Calculated properties

## CrInS<sub>3</sub>, neutral v<sub>S</sub> defect (next to 1 Cr and 2 In) in a sheet, 20-atom host supercell, chemical potentials taken from the elemental phases
HSE06 results
formation enthalpy: 1.8 eV

## ScGeSb<sub>3</sub>Te<sub>7</sub> (P3m1), neutral Ge<sub>Te</sub> defect (site 2 of 7), 36-atom host supercell, chemical potentials taken from the elemental phases
r2SCAN results
remark: doubtful: it includes the strain energy of another functional's geometry
formation enthalpy: 1.5 eV

## AlGa<sub>2</sub>PAs<sub>2</sub> (P3m1), neutral v<sub>Ga</sub> defect (site 1 of 4), 48-atom host supercell, chemical potentials taken from the elemental phases
PBEsol results
remark: doubtful
formation enthalpy: 3.3 eV

## ScK<sub>2</sub>CsP<sub>2</sub>O<sub>8</sub> (P-3m1), neutral H<sub>i</sub> defect, 28-atom host supercell, chemical potentials taken from the elemental phases
r2SCAN+rVV10 results
remark: doubtful: it includes the strain energy of another functional's geometry
formation enthalpy: 2.9 eV

## Al<sub>6</sub>GaYN<sub>8</sub> (P-42m), neutral v<sub>Al</sub> defect (site 1 of 3), 32-atom host supercell, chemical potentials taken from the elemental phases
r2SCAN+D3(BJ)-ATM results
remark: doubtful: it includes the strain energy of another functional's geometry
formation enthalpy: 7.9 eV

## Ir<sub>7</sub>Y<sub>4</sub>Ge<sub>6</sub> (Im-3m), neutral v<sub>Ge</sub> defect, 34-atom host supercell, chemical potentials taken from the elemental phases
HSE06 results
remark: doubtful: it includes the strain energy of another functional's geometry
formation enthalpy: 3.6 eV

## Al<sub>7</sub>Ga<sub>5</sub> (C2/m), neutral Ga<sub>Al</sub> defect (next to 7 Al and 5 Ga), 36-atom supercell, Al-rich conditions
PBEsol results
formation enthalpy: -0.1 eV

## Sn<sub>3</sub>Pb<sub>4</sub>S<sub>7</sub> (Cm), neutral v<sub>Pb</sub> defect (site 3 of 4), 42-atom host supercell, chemical potentials taken from the elemental phases
MS0 results
remark: doubtful: it includes the strain energy of another functional's geometry
formation enthalpy: 1.1 eV

## Al<sub>6</sub>Pd<sub>4</sub>Ca (P-6m2), neutral Al<sub>i</sub> defect, 33-atom host supercell, chemical potentials taken from the elemental phases
TM results
remark: doubtful: it includes the strain energy of another functional's geometry
formation enthalpy: 1.2 eV

## Zn<sub>3</sub>Au<sub>9</sub>La (P-1), neutral v<sub>Au</sub> defect (12-fold site), 26-atom host supercell, chemical potentials taken from the elemental phases
r2SCAN+D3(BJ)-ATM+SOC results
remark: doubtful: it includes the strain energy of another functional's geometry
formation enthalpy: 0.8 eV

## YSc5InN7 (Cm), neutral N vacancy (site 2 of 7), 28-atom cell, from the pure elements
MACE-MPA-0 (machine-learned potential) results
formation enthalpy: 2.5 eV

## Ti4CuAl (P4/mmm), neutral Cu-on-Ti antisite (next to 4 Al and 8 Ti), 24-atom cell, from the pure elements
MS0 results
remark: doubtful: it includes the strain energy of another functional's geometry
formation enthalpy: 0.4 eV